According to a calculation of effective masses (r2SCAN on HSE06's structure, without spin-orbit coupling), rhombohedral beryllium phosphorus nitride (R-3, rhombohedral) has a magnitude of the exchange splitting of the conduction band edge of 0.00 eV, an energy separation to the next conduction band at the CBM of 0.67 eV, a smallest energy separation to the next band among states near the valence band maximum of 0.33 eV, a minimum eigenvalue of the hole effective-mass tensor of 0.92 m_0, a m<sub>h</sub>* along the heaviest direction of 1.86 m_0 and an abs(E<sub>v</sub>↑ − E<sub>v</sub>↓) of 0.00 eV.
At the r2SCAN+rVV10 level, a (311)-oriented surface of orthorhombic BiOS (Cmce, orthorhombic) (remark: perhaps lowered by a distortion) shows a surface energy of 0.6 J/m².
According to PBEsol, with the gap widened to HSE06's, orthorhombic Cd<sub>2</sub>ZnSe<sub>3</sub> (Imm2, orthorhombic) has an electronic part of the relative permittivity after widening the bandgap to that of HSE06 of 6.3 and a static permittivity ε<sub>s</sub> (HSE06-corrected band gap) of 9.9.
At the Boltzmann equation in r2SCAN level, 14H-carborundum shows a mean fractional phonon linewidth ⟨Γ/ω⟩ at T = 300 K from r²SCAN of 0.1 % and a mean κ<sub>lat</sub> at T = 300 K obtained by solving the phonon Boltzmann equation with r2SCAN force constants of 339.11 W/m·K. In the lab, SiC (4H, P63mc) shows a thermal conductivity of 4.9 W/(cm K) (300 K).